First-principles data

Q: What does r²SCAN+rVV10 give for a surface Ir atom (bonded to H and 9 Ir, and to Si of the adsorbate; 1.1 Å below the adsorbate-free surface's top heavy atom; one of 2 alike) beside reacted SiH3 (split into Si (on Ir and O), OH (with O from the slab, with no bond to the surface) and 2 × H (on Ir)) on 0.25 ML O(fcc)/Ir(111)-(2×2) (coverage 0.98 per nm²) (remark: other products may be lower)?
A: The bond length Ir-H is 1.60 Å, the shortest bond length Ir-Ir is 2.69 Å, the longest bond length Ir-Ir is 2.84 Å and the bond length Ir-Si (to the adsorbate) is 2.31 Å.